DFT results

Q: What does the study of doping limits (r²SCAN+rVV10, against HSE06's band edges) give for InGa3Se5 [P1]?
A: The p-type doping limit above the VBM is 0.57 eV, the n-type Fermi-level limit below E_C is 1.31 eV and the doping limit (lesser of n-type and p-type) is 0.57 eV.

Task: estimate the an independent-particle absorption spectrum (r²SCAN, shifted to HSE06's gap) result for tetragonal Mg11As4Se5 [I-4m2, No. 119] (gap: HSE06, wavelength: 589, thickness: 500).
Answer: computed absorption onset offset E_onset − E_g 0.26 eV, n at 589 nm 2.57 and Δn(589 nm) 0.040